DFT results

SevenNet-0 (machine-learned potential) predicts that BaF$_{6}$MgPb (Cmcm) (remark: doubtful: the cell and its end members may not have kept one structure) has an energy of mixing from Ba2MgF6 and Pb2MgF6 in the I4/mmm structure of -18.24 meV/atom.